LAK on r2SCAN geometries run on Ga-Zn-O in the amorphous phase (Ga:Zn at. ratio 1:1), Ga atom (bonded to 4 O; 2.64 Å from the defect) at interstitial H (charge +1; as a hydroxyl; nearest metals Zn at 2.2 Å, Ga at 2.3 Å, Zn at 2.4 Å, Zn at 2.6 Å and Ga at 2.6 Å) (remark: such values missed their lab check; a learned potential made the glass; the sign means little, as η is near 1) finished: gallium-71 quadrupolar coupling C_Q = 13.2 MHz
DFT-r2SCAN run on amorphous In-Ga-Zn-O (In:Ga:Zn = 2:3:1), Ga atom (bonded to 4 O; 3.87 Å from the defect) at interstitial H (charge -1; as H on metal; nearest metals In at 1.8 Å, Zn at 1.9 Å, Ga at 2.3 Å, In at 2.6 Å and In at 3.5 Å) (remark: such values missed their lab check; a learned potential made the glass; usually not the lowest form at this charge; includes a lasting rearrangement of the glass) finished: gallium-71 quadrupolar coupling C_Q = 16.3 MHz, asymmetry parameter of the nuclear quadrupole interaction = 0.37
LAK on r2SCAN geometries run on Ga-Zn-O in the amorphous phase (Ga:Zn at. ratio 5:1), Ga atom (bonded to 4 O; 3.45 Å from the defect) at an O vacancy holding two H (charge +2; as one H on metal and a hydroxyl; the missing O was bonded to 3 Ga; nearest metals Ga at 1.8 Å, Ga at 1.8 Å, Ga at 2.5 Å, Ga at 3.3 Å and Ga at 3.4 Å) (remark: such values missed their lab check; a learned potential made the glass) finished: gallium-71 quadrupolar coupling C_Q = -12.2 MHz
HSE06 on r2SCAN geometries run on amorphous Ga₂O₃, Ga atom (neighbours O at 1.90, 1.93 and 1.99 Å; H at 1.51 Å; nearest metal Ga at 2.94 Å; 1.51 Å from the defect) at an O vacancy holding one H (charge +1; as H on metal; the missing O was bonded to 3 Ga; nearest metals Ga at 1.6 Å, Ga at 2.8 Å, Ga at 3.0 Å, Ga at 3.1 Å and Ga at 3.3 Å) (remark: such values missed their lab check; a learned potential made the glass; the sign means little, as η is near 1) finished: gallium-71 quadrupolar coupling C_Q = 41.9 MHz, asymmetry parameter of the nuclear quadrupole interaction = 0.94